First-principles data

When substitutional Si on the Pt site in L10 PtMn (substituted fraction x = 1/16) is calculated with PBEsol (remark: doubtful: the run may have ended in a false, metastable or unconverged electronic or spin state), the lattice constant a is 2.707 Å, the lattice constant c is 3.756 Å, the mean distance from the doped site to its 12 nearest neighbours is 2.668 Å and the change in volume per atom is -0.936 %. We ran r2SCAN on substitutional Hf on the Sc site in MgLaSc2Pd4 (R-3m) (substituted fraction x = 1/8) and found that its lattice constant a is 4.559 Å, its lattice constant c is 26.47 Å, its mean distance from the doped site to its 7 nearest neighbours is 2.746 Å and its change in volume per atom is 0.194 %. We ran r2SCAN on a sheet of La2SeSTe4 and found that its lattice constant a is 4.303 Å and its height between the outermost atoms is 9.024 Å. We ran PBEsol on Al substituting for Ni (next to 6 Cu and 6 Ni) in CoNiCu2 (P3m1) (12.5% Al) and found that its lattice constant a is 2.484 Å, its lattice constant c is 16.33 Å, its mean distance from the doped site to its 12 nearest neighbours is 2.505 Å and its change in volume per atom is 0.829 %. We ran r2SCAN on substitutional P on the Te site (next to 3 Ag and 3 Sb) in Ag4GeSb3Te8 (R-3m) (substituted fraction x = 1/16) and found that its lattice constant a is 8.497 Å, its lattice constant c is 20.77 Å, its mean distance from the doped site to its 6 nearest neighbours is 2.762 Å and its change in volume per atom is -1.877 %. When RbLaSiC4N8 (I-4) is calculated with r2SCAN, the lattice constant a is 8.520 Å and the lattice constant c is 6.865 Å. We ran r2SCAN on substitutional F on the O site in Ba2TiPbO6 (Fm-3m) (substituted fraction x = 1/18) and found that its lattice constant a is 8.345 Å, its mean distance from the doped site to its 2 nearest neighbours is 2.255 Å and its change in volume per atom is 2.467 %. When Cs4RuO4 (I4/m) is calculated with HSE06 (remark: not the ground state), the lattice constant a is 8.696 Å, the lattice constant c is 5.991 Å, the density is 5.107 g/cm³, the mean distance to the nearest neighbour is 2.282 Å and the shortest distance between two atoms is 1.884 Å. We ran r2SCAN on substitutional Ba on the Sr site in SrCaHgP2 (Cmc21) (substituted fraction x = 1/6) and found that its lattice constant a is 4.273 Å, its lattice constant b is 16.94 Å, its lattice constant c is 6.946 Å, its mean distance from the doped site to its 5 nearest neighbours is 3.207 Å and its change in volume per atom is 1.139 %. We ran r2SCAN on In5Ga3P8 (P1) and found that its lattice constant a is 4.049 Å, its lattice constant b is 7.005 Å and its lattice constant c is 14.11 Å. When substitutional Bi on the Ti site in Ti3InN (R-3m) (substituted fraction x = 1/21) is calculated with r2SCAN, the lattice constant a is 6.055 Å, the lattice constant c is 7.302 Å, the mean distance from the doped site to its 2 nearest neighbours is 2.683 Å and the change in volume per atom is 2.999 %. We ran r2SCAN on substitutional Ru on the Zn site in hexagonal ZnSe (substituted fraction x = 1/18) and found that its lattice constant a is 3.993 Å, its lattice constant c is 6.602 Å, its mean distance from the doped site to its 4 nearest neighbours is 2.467 Å and its change in volume per atom is 0.153 %. We ran r2SCAN on TiNbFe4 (F-43m) (remark: doubtful) and found that its lattice constant a is 6.856 Å. When substitutional P on the Te site in Nb5Te4 (I4/m) (substituted fraction x = 1/12) is calculated with r2SCAN, the lattice constant a is 10.32 Å, the lattice constant c is 3.681 Å, the mean distance from the doped site to its 6 nearest neighbours is 2.612 Å and the change in volume per atom is -2.015 %. We ran PBEsol on P substituting for Se (4-fold site) in CuSe (Cmcm) (1 in 18) and found that its lattice constant a is 3.846 Å, its lattice constant b is 7.004 Å, its lattice constant c is 16.84 Å, its mean distance from the doped site to its 4 nearest neighbours is 2.256 Å and its change in volume per atom is -0.694 %. We ran r2SCAN on substitutional Hf on the Ti site in Ti2WNi (Fm-3m) (substituted fraction x = 1/16) and found that its lattice constant a is 6.170 Å, its mean distance from the doped site to its 8 nearest neighbours is 2.713 Å and its change in volume per atom is 1.143 %.